According to DFT (PBEsol), MnFeW₂Si₄ (Pmc2₁, no. 26) (periodic 2/2 multilayer) has a heat of formation of -0.12 eV/atom. At the PET-OMat-S (machine-learned potential) level, Pd₃CoS₂Te₂ (P3m1, no. 156) shows a heat of formation of -0.19 eV/atom. At the PET-MAD-S 1.6 (machine-learned potential) level, HfTiPd2Cd2Zn2 (Pmm2) (2 + 2 superlattice) (remark: doubtful: it relaxed to a cell whose proportions differ from the given one's by over 8%) shows a heat of formation of -0.25 eV/atom. According to DFT (PBEsol), ordered CsSnI₀.₅Br₂Cl₀.₅ (P4/mmm, no. 123) (periodic 2/2 multilayer) has a heat of formation of -1.34 eV/atom. According to DFT (PBEsol), In2NSb (P-4m2) has a heat of formation of 0.25 eV/atom. At the PET-OMAD-S (machine-learned potential) level, CsTlCl₃ (Fm3̄m, no. 225) shows a heat of formation of -1.35 eV/atom. According to DFT (PBE), Sc₂Ta₂AuAg (Cm, no. 8) has a heat of formation of -0.09 eV/atom. According to PET-OMat-S (machine-learned potential), a sheet of InGaSe2 (remark: doubtful: it includes the strain energy of another functional's geometry) has a heat of formation of -0.53 eV/atom. According to rSCAN, ordered Ta₀.₅Nb₁.₅BiP (Pmm2, no. 25) (remark: doubtful: it includes the strain energy of another functional's geometry) has a heat of formation of -0.22 eV/atom. According to DFT (r2SCAN), MnRuO₃ (R3c, no. 161) (remark: doubtful: it includes the strain energy of another functional's geometry) has a heat of formation of -1.50 eV/atom. At the DFT (r2SCAN) level, Be₂YNbSiGe (P3m1, no. 156) (periodic 1/1 multilayer) shows a heat of formation of -0.57 eV/atom. According to revPBE+D3(BJ), ordered Mg₀.₂₅Zn₀.₂₅Cd₀.₅O (Pm, no. 6) (periodic 2/2 multilayer) (remark: doubtful: it includes the strain energy of another functional's geometry) has a heat of formation of -1.43 eV/atom. According to revTPSS, TaSiC₂ (P6₃mc, no. 186) (remark: doubtful: it includes the strain energy of another functional's geometry) has a heat of formation of 0.04 eV/atom. According to DFT (PBE), Hf₄H₇O (P4̄3m, no. 215) has a heat of formation of -0.80 eV/atom. According to PET-OMat-S (machine-learned potential), MgCdPbZnTe4 (Cm) (2 + 2 superlattice) has a heat of formation of -0.48 eV/atom. At the r2SCAN+D3(BJ) level, CsCuS₂ (Cmcm, no. 63) (remark: doubtful: it includes the strain energy of another functional's geometry) shows a heat of formation of -0.72 eV/atom. According to PBE+D3(BJ), ordered Mg₀.₅Cd₀.₅Cl₂ (C2/m, no. 12) has a heat of formation of -1.60 eV/atom. According to DFT (PBE), CeCuSn (P6₃/mmc, no. 194) (remark: doubtful: it includes the strain energy of another functional's geometry) has a heat of formation of -0.45 eV/atom. According to DFT (PBEsol), ordered NaTa₀.₅Nb₀.₅O₃ (Pmm2, no. 25) (periodic 1/1 multilayer) has a heat of formation of -2.61 eV/atom. At the DFT (PBE) level, Mg3In3SiGe (P1) (2 + 2 superlattice) shows a heat of formation of 0.03 eV/atom. At the r2SCAN+D3(BJ) level, ordered PdGe₀.₅Si₀.₅ (Pmn2₁, no. 31) (remark: doubtful: it includes the strain energy of another functional's geometry) shows a heat of formation of -0.48 eV/atom. At the PET-OMat-S (machine-learned potential) level, stannite Cu₂MnSnSe₄ (I4̄2m, no. 121) shows a heat of formation of -0.33 eV/atom. According to DFT (PBEsol), ordered Hf₀.₂₅Zr₀.₂₅Ti₀.₅O₂ (C222, no. 21) has a heat of formation of -3.35 eV/atom. According to DFT (PBE), ordered Hf₀.₅Zr₀.₅SnO₄ (C222, no. 21) (remark: doubtful: it includes the strain energy of another functional's geometry) has a heat of formation of -2.50 eV/atom.